- ZrNb2Mo2 (No. 63): HSE03 density of states within about 0.2 eV of the Fermi level 1.013 states/eV per atom
- Ir2PdGa3(110) (No. 123), t_film = 4.1 Å: v2-sregTM density of states within about 0.2 eV of the Fermi level 0.842 states/eV per atom
- YIr2P2, slab model of the (100) surface, ca. 8 Å thick, in the ordered crystal's own setting: r2SCAN density of states within about 0.2 eV of the Fermi level 0.388 states/eV per atom
- Ta3V2C5, slab model of the (100) surface, approx. thickness: 9 Å, orientation: {211} (parent cubic basis): LDA density of states within about 0.2 eV of the Fermi level 0.397 states/eV per atom
- ScCr2Te4 (C2/m): HSE06 density of states within about 0.2 eV of the Fermi level 0.175 states/eV per atom, spin polarisation near the Fermi level 99.99 %, largest spin moment on one atom 3.681 μB
- Rh2AgSn4(10-11) (No. 166), t_film = 10.9 Å: r2SCAN+D3(BJ) density of states within about 0.2 eV of the Fermi level 0.619 states/eV per atom
- Nb2VAu (No. 123): HSE06 density of states within about 0.2 eV of the Fermi level 0.686 states/eV per atom, mean Fermi velocity 4.676 10⁵ m/s
- Ti7Cr6(10-11) (No. 166), t_film = 8.2 Å: r2SCAN density of states within about 0.2 eV of the Fermi level 1.165 states/eV per atom
- TiPd7(100) (No. 139), t_film = 5.8 Å: HSE06 density of states within about 0.2 eV of the Fermi level 0.487 states/eV per atom
- LaPtBN(100) (No. 129), t_film = 9.5 Å: r2SCAN (remark: doubtful) density of states within about 0.2 eV of the Fermi level 0.398 states/eV per atom
- Ti2Sn, slab model of the (10-10) surface, ca. 8 Å thick, outermost tin exchanged for lead: LDA (VWN) density of states within about 0.2 eV of the Fermi level 1.214 states/eV per atom
- LaRuIn4 (Pmma), (001) surface, 14.8 Å film: PBEsol density of states within about 0.2 eV of the Fermi level 0.530 states/eV per atom
- ScMnGe(001) (No. 139), t_film = 6.7 Å: mBEEF density of states within about 0.2 eV of the Fermi level 0.649 states/eV per atom, spin polarisation near the Fermi level -53.47 %, largest spin moment on one atom 2.190 μB
- VRh, slab model of the (001) surface, thickness t ≈ 13 Å (ordered-cell indices), Ru substitution at the outermost Rh sites: PBEsol density of states within about 0.2 eV of the Fermi level 1.210 states/eV per atom
- Y3Zn2Ga (No. 123): r2SCAN density of states within about 0.2 eV of the Fermi level 0.742 states/eV per atom
- V3Cr2(001) (No. 139), t_film = 14.5 Å: PBEsol density of states within about 0.2 eV of the Fermi level 1.077 states/eV per atom
- Zr2PtNi2 (P4/mbm), (100) surface, 3.4 Å film: PBEsol (remark: doubtful) density of states within about 0.2 eV of the Fermi level 1.052 states/eV per atom
- Ca2LaCu(110) (No. 99), t_film = 10.2 Å: LDA density of states within about 0.2 eV of the Fermi level 1.267 states/eV per atom
- La2NiGaSi2(100) (No. 44), t_film = 6.2 Å: AM05 density of states within about 0.2 eV of the Fermi level 0.857 states/eV per atom
- IrRhCoNi(11-20) (No. 160), t_film = 6.6 Å: PBEsol density of states within about 0.2 eV of the Fermi level 1.619 states/eV per atom, spin polarisation near the Fermi level -26.21 %, largest spin moment on one atom 1.911 μB
- Sc3Pd2Zn(110) (No. 123), t_film = 4.7 Å: LDA (remark: doubtful) density of states within about 0.2 eV of the Fermi level 0.868 states/eV per atom
- Mg3RhCu2, slab model of the (110) surface, ca. 9 Å thick, outermost magnesium exchanged for silver: PBEsol (remark: doubtful) density of states within about 0.2 eV of the Fermi level 0.418 states/eV per atom
- PdAu2Zn6(100) (No. 12), t_film = 4.2 Å: r2SCAN density of states within about 0.2 eV of the Fermi level 0.396 states/eV per atom
- SrScSb (P4/nmm): r2SCAN density of states within about 0.2 eV of the Fermi level 0.944 states/eV per atom
- BaCo2Ga5(100) (No. 71), t_film = 4.0 Å: HSE06 density of states within about 0.2 eV of the Fermi level 0.453 states/eV per atom
- Lu2PbCl2 (No. 166), ultrathin sheet, layer count 3: r2SCAN+D3(BJ) density of states within about 0.2 eV of the Fermi level 0.117 states/eV per atom
- A15 tungsten: rev-vdW-DF2 (remark: doubtful) density of states within about 0.2 eV of the Fermi level 0.311 states/eV per atom
- Ti2NiAs (P21/m), (010) surface, 3.6 Å film: PBEsol density of states within about 0.2 eV of the Fermi level 1.331 states/eV per atom
- BaPd2Sb2, slab model of the (100) surface, ca. 7 Å thick: vdW-DF3-opt1 density of states within about 0.2 eV of the Fermi level 0.716 states/eV per atom
- NiCuAl2 (P4/mmm), (110) surface, 6.1 Å film: LDA (VWN) density of states within about 0.2 eV of the Fermi level 0.434 states/eV per atom
- CaZnGa3 (I-4m2): HSE12 density of states within about 0.2 eV of the Fermi level 0.162 states/eV per atom
- CrGeO4(110) (No. 109), t_film = 6.6 Å: r2SCAN density of states within about 0.2 eV of the Fermi level 0.312 states/eV per atom, spin polarisation near the Fermi level 100 %, largest spin moment on one atom 2.308 μB